DFT results

[DFT (r2SCAN)] ScRuSbO6 (space group P42nm, tetragonal) (remark: without LO-TO splitting): highest Γ-point phonon frequency = 769 1/cm
[r²SCAN+rVV10] Ba4P2O (space group I4mm, tetragonal) (remark: without LO-TO splitting): highest Γ-point phonon frequency = 274 1/cm
[DFT (r2SCAN)] CaGeIrO5 (space group C2/c, monoclinic) (remark: without LO-TO splitting): highest Γ-point phonon frequency = 809 1/cm
[r²SCAN+rVV10] calcium zinc antimonide Ca2ZnSb2 (space group Cmc21, orthorhombic) (remark: without LO-TO splitting): highest Γ-point phonon frequency = 245 1/cm